Formula; Symmetry; System; Theory; Remark; Result
Cs3H2F; I4/mmm; (110) surface, 9.2 Å film; DFT-HSE06; -; "distance between the top and bottom atomic planes of the slab 6.410 Å; min. internuclear distance 2.932 Å"
CsBeBr3 (cesium beryllium bromide); No. 36; (010) surface, 14.2-Å-thick slab; DFT-r2SCAN; doubtful: the cells may differ in a second way, such as a distortion that only some of them made, so their differences needn't come from the stated change; distance between the top and bottom atomic planes of the slab 11.26 Å
Cs2NaMnH6 (cesium sodium manganese hydride); No. 164; (11-20) surface, 9.3-Å-thick slab; DFT-HSE06; -; "distance between the top and bottom atomic planes of the slab 8.360 Å; min. internuclear distance 1.657 Å"
PbO (lead oxide); No. 19; (010) surface, 8.2-Å-thick slab; DFT-HSE06; doubtful: a label or description may not fit the structure that was computed; distance between the top and bottom atomic planes of the slab 8.963 Å